Calculated properties

Cr2Mn3Al (P4/mmm), biaxially strained by +1.5% in the (100) plane, cell otherwise fixed by MACE-MPA-0 (machine-learned potential) → strain energy 6.058 meV/atom, half-trace of the in-plane stress tensor (compression negative) 5.277 GPa
TaNbW2Co8 (P3m1), -1.5% uniaxial strain along [1-100] by PET-OMat-S (machine-learned potential) → strain energy 2.719 meV/atom, uniaxial stress σ (positive in tension) -4.786 GPa
Ti3Al (P63/mmc), +5.4% shear strain between [1-100] and [0001] by SevenNet-0 (machine-learned potential) → strain energy 3.234 meV/atom, τ_shear 1.149 GPa
SnGe4Si7 (Cm), -3% biaxial strain in the (010) plane by PET-OMat-S (machine-learned potential) → strain energy 20.87 meV/atom, half-trace of the in-plane stress tensor (compression negative) -4.980 GPa
rock-salt CdO, +2.25% axial strain along [001] at fixed cross-section by PBEsol → strain energy 3.780 meV/atom, uniaxial stress σ (positive in tension) 4.245 GPa
InGaPSb (R3m), uniaxial [11-20] strain of +1.5% by SevenNet-l3i5+D3(BJ) (machine-learned potential) → strain energy 0.955 meV/atom, uniaxial stress σ (positive in tension) 0.758 GPa
MnPt7 (I4/mmm), uniaxial [110] strain of +0.5% by PET-OMat-S (machine-learned potential) → strain energy 0.232 meV/atom, uniaxial stress σ (positive in tension) 0.914 GPa
body-centered tetragonal In, uniaxial [001] strain of +3% by PBEsol (remark: doubtful: the k-mesh, or the interpolation on it, may be too coarse) → strain energy 2.724 meV/atom, uniaxial stress σ (positive in tension) 1.115 GPa
orthorhombic MnCoSi, (001) in-plane biaxial strain of +2% by PET-OMat-S (machine-learned potential) → strain energy 7.712 meV/atom, half-trace of the in-plane stress tensor (compression negative) 5.120 GPa
RbKC2O2 (Cmcm), uniaxial [010] strain of +1.5% by PBEsol → strain energy 0.802 meV/atom, uniaxial stress σ (positive in tension) 1.144 GPa
Zr5CdPb3 (P6_3/mcm), (0001) in-plane biaxial strain of +1% by MACE-MPA-0 (machine-learned potential) → strain energy 3.348 meV/atom, half-trace of the in-plane stress tensor (compression negative) 2.261 GPa
Zr8W (I4/mmm), (001) in-plane biaxial strain of +1% by PET-MAD-S 1.6 (machine-learned potential) → strain energy 1.070 meV/atom, half-trace of the in-plane stress tensor (compression negative) 0.827 GPa
In2Ga2BAs5 (Cm), +2% axial strain along [100] at fixed cross-section by MACE-MPA-0 (machine-learned potential) → strain energy 3.165 meV/atom, uniaxial stress σ (positive in tension) 2.086 GPa
Ti (P6/mmm), +3.6% shear strain between [11-20] and [1-100] by MEAM (force field) → strain energy 2.824 meV/atom, τ_shear 1.416 GPa
Ni7AlGe2 (I4/mmm), (001) in-plane biaxial strain of +1.5% by MACE-MPA-0 (machine-learned potential) → strain energy 1.677 meV/atom, half-trace of the in-plane stress tensor (compression negative) 1.365 GPa
TaW5Mo4 (P4/mmm), +1.5% biaxial strain in the (001) plane by EAM (force field) → strain energy 10.98 meV/atom, half-trace of the in-plane stress tensor (compression negative) 7.221 GPa
In2BiS4 (Imma), uniaxial [010] strain of +3% by PET-MAD-S 1.6 (machine-learned potential) (remark: doubtful: it relaxed to a cell whose proportions differ from the given one's by over 8%) → strain energy 2.241 meV/atom, uniaxial stress σ (positive in tension) 1.101 GPa
La2CuO4 (Cmce), uniaxial [010] strain of -1.5% by PET-MAD-S 1.6 (machine-learned potential) → strain energy 1.609 meV/atom, uniaxial stress σ (positive in tension) -2.450 GPa
GaAlP2 (P3m1), (0001) in-plane biaxial strain of -1% by GFN1-xTB (tight binding) → strain energy 2.172 meV/atom, half-trace of the in-plane stress tensor (compression negative) -1.625 GPa
rhombohedral Bi2Se3, uniaxial [11-20] strain of +1% by rev-vdW-DF2 → strain energy 0.510 meV/atom, uniaxial stress σ (positive in tension) 0.576 GPa
FeCoPI, two-dimensional crystal, +2% in-plane biaxial strain by PBEsol (remark: doubtful) → strain energy 7.444 meV/atom, mean in-plane 2D stress (positive = tensile) 1.798 N/m
Hf3Mn2Pd (P4/mmm), (110) in-plane biaxial strain of -1% by SevenNet-0 (machine-learned potential) → strain energy 1.780 meV/atom, half-trace of the in-plane stress tensor (compression negative) -1.736 GPa
scheelite-type KTcO4, (001) in-plane biaxial strain of +0.8% by rSCAN → strain energy 0.103 meV/atom, half-trace of the in-plane stress tensor (compression negative) 0.337 GPa
Nb4Ga3 (P6/mmm), uniaxial [1-100] strain of -0.5% by PET-OMAD-S (machine-learned potential) → strain energy 0.233 meV/atom, uniaxial stress σ (positive in tension) -0.906 GPa